DFT results

[PET-OMat-S (machine-learned potential)] TaCrC₂ (space group R3̄m, rhombohedral): average volume per atom = 10 Å^3/atom
[SevenNet-l3i5 (machine-learned potential)] W₆FeNi (space group Pm3̄, cubic): polycrystalline longitudinal sound velocity = 4.552 km/s, aggregate shear-wave velocity VS = 2.288 km/s, elastic Debye temperature θD = 308.8 K
[PBE] Ni₉Sn₂Sb (space group I4/mmm, tetragonal): unit cell dimension a = 3.797 Å, c lattice constant = 21.68 Å, mass density = 9.432 g cm⁻³, mean nearest-neighbor separation = 2.613 Å, minimum first-shell coordination distance d_min of Sn = 2.625 Å, longest Sn bond length in the first coordination shell = 2.685 Å
[LDA] ZnHgSSe (space group R3m): mass density = 6.750 g cm⁻³, mean nearest-neighbor separation = 2.381 Å, unit cell dimension a = 4.031 Å, c lattice constant = 19.77 Å, mean distance between the zinc site and the 4 closest atoms = 2.405 Å
[PBE] HfSn2GeO8 (space group P2/m): enthalpy of formation = -2.1 eV/atom
[MACE-MPA-0 (machine-learned potential)] Cd4S2SeTe (space group P3m1), P3m1 order with 20% unlike pairs: total energy with respect to the P3m1 configuration with 40% unlike-atom pairs = -2.596 meV atom⁻¹
[rev-vdW-DF2] Ge₂TeSe (space group Pmc2₁, orthorhombic), -3.6% uniaxial strain along [100], other dimensions held (remark: doubtful): energy relative to the unstrained structure = 9.433 meV atom⁻¹
[PBE] Eu2HgBi (space group Fm-3m) (remark: doubtful): electronic density of states near the Fermi level (within about 0.2 eV) = 0.890 states/eV per atom, spin polarization near the Fermi level = 56.31 %
[PBEsol] Nb₃Ru₂Al₇ (space group Fmmm, orthorhombic): average volume per atom = 15 Å^3/atom
[PET-OMat-S (machine-learned potential)] PbSi₂C₃ (space group P3m1, trigonal): average volume per atom = 13 Å^3/atom
[r²SCAN] Zn₄S₃Se (space group P3m1, trigonal): Hill shear modulus = 33.57 GPa, polycrystalline Young's modulus (Hill) = 87.54 GPa, elastic stiffness c11 = 121.5 GPa, elastic stiffness c12 = 55.71 GPa, elastic stiffness c13 = 42.57 GPa
[GW (G₀W₀@PBE)] tetragonal zirconium(IV) oxide, -2.4% biaxial strain in the (001) plane: calculated minimum direct energy gap = 5.887 eV; vs lab value: ZrO2 (tetragonal, P42/nmc): smallest direct gap 5.87 eV (film, nanostructure, 5 nm layers in Al2O3 nanolaminate, Al2O3 absorption subtracted, optical transmission and reflection)
[AM05] Ba₂LaNbO₆ (space group C2/m, monoclinic), -2.4% biaxial strain in the (010) plane, other dimensions held: effective mass of electrons = 0.73 m0
[SCAN] rhodochrosite (manganous carbonate): largest local magnetic moment (spin contribution) = 4.559 μ_B; vs lab value: ordered moment 5 μB (calcite, for Mn)
[PET-OMAD-S (machine-learned potential)] YSc2GaN4 (space group R3m): enthalpy of formation = -1.5 eV/atom
[PBEsol] AgCu₂Bi (space group F4̄3m, cubic): enthalpy of formation = 0.3 eV/atom
[LDA] Hf₂SSe₃ (space group P3m1, trigonal), -1.5% biaxial strain in the (0001) plane: energy relative to the unstrained structure = 4.532 meV atom⁻¹, mean in-plane stress (negative in compression) = -2.046 GPa
[LDA] ZrS2, sheet: E_vac − E_VBM = 6.5 eV
[r2SCAN+D3(BJ)] BiSb₃Se₃Te₃ (space group R3m, rhombohedral), at 3 GPa: unit cell dimension a = 4.116 Å, c lattice constant = 57.70 Å, mass density = 7.026 g cm⁻³, mean nearest-neighbor separation = 2.926 Å, minimum first-shell coordination distance d_min of Se = 2.796 Å, longest Se bond length in the first coordination shell = 3.040 Å
[LDA] Ti₃Cr₃S (space group Cm, monoclinic), +0.8% biaxial strain in the (010) plane: calculated band gap = 0.0 eV
[PBE] Mn₃Co₃AsP₂ (space group P6̄2m, hexagonal), +6.75% shear strain between [1-100] and [11-20]: mean nearest-neighbor separation = 2.282 Å, minimum first-shell coordination distance d_min of As = 2.329 Å, longest As bond length in the first coordination shell = 2.507 Å
[PBEsol] InGaS₂, nanosheet, +1.5% biaxial strain in its plane (remark: doubtful): E_vac − E_VBM = 6.4 eV
[PET-OMAD-S (machine-learned potential)] TaWMoN3 (space group P-6m2): incompressibility = 336 GPa
[HSE06@PBE] aluminum monophosphide, nanosheet: E_vac − E_VBM = 5.8 eV
[PBE] TaNbO5 (space group Pmm2): longest Ta bond length in the first coordination shell = 2.217 Å
[LDA] LaYSc₂O₆ (space group Cm, monoclinic), +2% biaxial strain in the (001) plane, other dimensions held: calculated minimum direct energy gap = 3.411 eV
[PET-OMat-S (machine-learned potential)] AlSc₄N₅ (space group R3̄m, rhombohedral): enthalpy of formation = -1.8 eV/atom
[PBEsol] InGaAl₂S₅O (space group P1, triclinic): effective mass of electrons = 0.20 m0
[LDA] Sn₂Zr₂SSe₇ (space group P3m1, trigonal): calculated minimum direct energy gap = 0.721 eV
[MACE-MPA-0 (machine-learned potential)] CrAl₅ (space group P6₃22, hexagonal): Hill shear modulus = 50.75 GPa, polycrystalline Young's modulus (Hill) = 127.2 GPa, elastic stiffness c11 = 153.1 GPa, elastic stiffness c12 = 60.86 GPa, elastic stiffness c13 = 46.89 GPa, elastic stiffness c33 = 157.5 GPa
[RPBE] Ag (space group Fm-3m): electronic density of states near the Fermi level (within about 0.2 eV) = 0.278 states/eV per atom, average Fermi velocity = 14.07 10⁵ m/s
[rev-vdW-DF2] Hf₃N₂O₃ (space group Cmcm, orthorhombic), +1.5% uniaxial strain along [001]: calculated band gap = 3.4 eV